First-principles data

Q: What does r²SCAN+rVV10 give for hexagonal Ti2AlC(0001) deposited on cubic calcium fluoride (111) (remark: this method failed a lab check: work of separation)?
A: The work of separation is 0.99 J m⁻².

Task: estimate the r²SCAN+rVV10 result for full-Heusler Co2FeAl(111) deposited on trigonal zirconium diselenide (0001) (remark: this method failed a lab check: work of separation).
Answer: work of separation 2.24 J m⁻²